Simulation summary

Co₃Ga (I4/mmm, no. 139) was studied in PBEsol, where its heat of formation equals -0.10 eV/atom.
NpAsS (P4/nmm, no. 129) ((001) in-plane biaxial strain of +1%) was studied in LDA, where its DOS within ~0.2 eV of E_F equals 1.954 states/eV per atom, its spin polarisation in the vicinity of the Fermi level equals 86.11 % and its highest spin moment of any atom equals 3.229 μB.
Ga₇P₅Sb₂ (R3m, no. 160) ((101̄0) in-plane biaxial strain of +1.5%) was studied in SevenNet-l3i5 (machine-learned potential), where its average volume per atom equals 23.6 Å3/atom.
Ti₄TaAl₅ (P4/mmm, no. 123) ((001) in-plane biaxial strain of -1.6%) was studied in r2SCAN, where its theoretical band-gap energy equals 0.00 eV.
As measured, CuO (tenorite, C2/c) has a refractive index of 2.63 (at 589 nm). Within r2SCAN, cupric oxide (P3m1, no. 156) is found to have a reflectance R at λ = 589 nm of 36.70 %, a refractive index n (λ = 589 nm) of 1.084, a 589 nm extinction coefficient of 1.583, a refractive index n (λ = 193 nm) of 1.533 and a 193 nm extinction coefficient of 0.442.
Hg3Be2S5 (R3m) was studied in HSE06, where its heat of formation equals -0.44 eV/atom.
PbReF6 (R-3) was studied in r2SCAN, where its m_e* equals 2.25 m_e.
Ga₃Al₃P₄As₂ (P3m1, no. 156) was studied in PBEsol, where its minimum optical phonon frequency ω_min at the Γ point (imaginary modes negative) equals 46.69 cm⁻¹, its mean electronic dielectric constant ε_∞ equals 10.04 and its mean long-wavelength refractive index equals 3.169.
NbRh₂Zn (I4/mmm, no. 139) was studied in PBEsol, where its DOS within ~0.2 eV of E_F equals 0.380 states/eV per atom, its average Fermi velocity equals 5.699 10⁵ m/s, its G_VRH equals 83.17 GPa, its modulus of elasticity (Hill average) equals 223.0 GPa, its c11 equals 291.5 GPa and its c12 equals 188.4 GPa.
Within HSE06, bismuth oxyselenide (I4/mmm, no. 139) (-1.6% [100] uniaxial strain) is found to have a theoretical band-gap energy of 1.12 eV.
Within SevenNet-l3i5 (machine-learned potential), MgZnS₂ (P4̄m2, no. 115) ((001) in-plane biaxial strain of +0.75%) is found to have an energy relative to the unstrained structure of 0.498 meV atom⁻¹ and a mean in-plane normal stress in the tension-positive convention of 0.489 GPa.
Within MS-B86bl, FeCo₄Ga₃ (Pmmm, no. 47) (remark: doubtful) is found to have a DOS within ~0.2 eV of E_F of 0.390 states/eV per atom, a spin polarisation in the vicinity of the Fermi level of 30.18 % and a highest spin moment of any atom of 2.953 μB.
C6H8N2O2 (P21/c) (+2.4% biaxial strain in the (001) plane) was studied in r2SCAN+D3(BJ) (remark: doubtful: the cell may not be fully relaxed), where its m_e* equals 2.78 m_e.
Within HSE06+D3(BJ), NbNO₂F₆ (C2/m, no. 12) (lattice fixed to that of VNO₂F₆) is found to have a theoretical minimum direct band gap of 6.068 eV.
In₂Al₅As₆Sb (R3m, no. 160) was studied in PET-MAD-S 1.6 (machine-learned potential), where its average volume per atom equals 25.2 Å3/atom.
Within LDA+U, GdPdGe (P6̄2m, no. 189) is found to have a net magnetization of 2.38 μB per atom.
La2YO2 (I4/mmm) was studied in MACE-MPA-0 (machine-learned potential) (remark: without LO-TO splitting), where its ω_max(Γ) equals 382 cm⁻¹.
Rb₂SrCdSb₂ (P4̄m2, no. 115) was studied in LDA (remark: doubtful: it includes the strain energy of another functional's geometry), where its heat of formation equals -0.60 eV/atom.
Within EAM (force field), Au4Ag5 (I4/mmm) (remark: without LO-TO splitting) is found to have an ω_max(Γ) of 155 cm⁻¹.
In experiments on Ga0.2In0.8Sb (alloy, F-43m), the band gap is 0.23 eV (polycrystal, 300 K, electrical and optical). In4GaSb5 (I-4) was studied in HSE06, where its theoretical band-gap energy equals 0.34 eV.
Ni2Se3 (R-3) was studied in PBEsol+DMFT, where its long-time d-shell moment in the paramagnet (maximum over sites) equals 0.151 μB, its largest instantaneous d-shell magnetic moment equals 1.089 μB and its quasiparticle mass enhancement equals 1.245.
Mg2YTaO6 (R3) was studied in LDA (remark: doubtful: it includes the strain energy of another functional's geometry), where its heat of formation equals -3.35 eV/atom.
Mg₂Y₃Al (P3̄m1, no. 164) was studied in PBEsol, where its DOS within ~0.2 eV of E_F equals 0.962 states/eV per atom, its G_VRH equals 31.91 GPa, its modulus of elasticity (Hill average) equals 79.45 GPa, its c11 equals 111.8 GPa, its c12 equals 29.31 GPa and its c13 equals 15.73 GPa.
Nb₂IrAl₅ (C2/m, no. 12) was studied in optB88-vdW (remark: doubtful: it includes the strain energy of another functional's geometry), where its heat of formation equals -0.30 eV/atom.
Within LDA, HfFe₅ (F4̄3m, no. 216) is found to have a theoretical band-gap energy of 0.00 eV.
Within PBEsol, Mg₄HgS₄Te (Cm, no. 8) is found to have a m_e* of 0.20 m_e.
Ti₃Te₄ (R3̄m, no. 166) was studied in HSE06, where its highest spin moment of any atom equals 1.544 μB.
LuLiSn₂ (P4/nmm, no. 129) (lattice fixed to that of LuZnSn₂) was studied in r2SCAN, where its average nearest-neighbor distance ⟨d_NN⟩ equals 2.914 Å and its average of the 12 shortest interatomic distances from the Li site equals 3.010 Å.
Co2RhNi2Al5 (Amm2) was studied in PBEsol, where its DOS within ~0.2 eV of E_F equals 0.523 states/eV per atom.
Ca₂Co₃Cd (R3̄m, no. 166) (120° magnetic order) was studied in HSE06, where its theoretical band-gap energy equals 0.00 eV.
Within PBEsol, Gd₃SbO₃ (C2/m, no. 12) (remark: not the ground state) is found to have a net magnetization of 2.99 μB per atom.
Within LDA+U, Ag₂MnTeO₆ (R3, no. 146) is found to have a net magnetization of 0.30 μB per atom.